When tetragonal Hf12InAl3 in P4/mmm is calculated with r2SCAN, the density of states at the Fermi level with spin-orbit coupling is 0.80 per eV per atom.